Computed values

Within HSE03, MoCr₂Si₆ [C222] is found to have a theoretical lowest direct band-gap energy E_dir of 1.140 eV.
Within PBE+SOC, cubic perovskite BaTiO₃ is found to have a theoretical lowest direct band-gap energy E_dir of 1.823 eV. Experimentally, it has a band gap of 3.41 eV (thermal gap from high-temperature equilibrium conductivity (above 600 C), conductivity minimum vs PO2).
W₂Se₃Te [P3m1] (under biaxial strain of +0.5% in the (0001) plane) was studied in PBE0@PBE, where its theoretical lowest direct band-gap energy E_dir equals 2.318 eV.
NbMo₂ReS₈ [Imm2] (under biaxial strain of -0.75% in the (010) plane) was studied in GFN1-xTB (tight binding), where its theoretical lowest direct band-gap energy E_dir equals 1.070 eV.